Calculations on MgZnPbVO6 [R3] with r²SCAN+rVV10 yield a D(E) averaged from about 0.2 eV below to about 0.2 eV above EF of 0.364 states/eV per atom.
With rev-vdW-DF2, we obtain for ReSSe [P3m1] a C33 of 57.58 GPa, a C44 of 12.65 GPa and a VRH Poisson's ratio of 0.300.
With HSE06, we obtain for intermetallic TiAg [P4/mmm, tetragonal] a calculated band gap of 0.00 eV.
Calculations on intermetallic Ag₅Au₃ [P2/m, monoclinic] with MACE-MPA-0 (machine-learned potential) yield a lowest zone-center optical phonon frequency (negative if imaginary) of 53.55 cm-1.